Simulation summary

## tetragonal LaAu2Zn2B (P4/mmm, #123), keeping the LaRh2Zn2B lattice
WC results
density of states within about 0.2 eV of the Fermi level: 0.544 states/eV per atom

## ReNb2S2Se4 (P3m1)
r2SCAN+rVV10 results
remark: without LO-TO splitting
highest zone-center phonon frequency: 377 cm⁻¹

## tetragonal MgPd2Ga (P4/mmm, #123)
DFT-LDA results
density of states within about 0.2 eV of the Fermi level: 0.387 states/eV per atom

## Al3PSb2 (I-4m2), -4.5% biaxial strain in the (001) plane
PBEsol on HSE06 bands + SOC results
electron mobility at 300 K (mean over directions): 325.7 cm²/(V s)
electron mobility at 300 K (in the strained plane, on average): 289.9 cm²/(V s)
electron mobility at 300 K (normal to the strained plane): 397.4 cm²/(V s)
hole mobility at 300 K (mean over directions): 1312 cm²/(V s)
hole mobility at 300 K (in the strained plane, on average): 1550 cm²/(V s)
hole mobility at 300 K (normal to the strained plane): 835.0 cm²/(V s)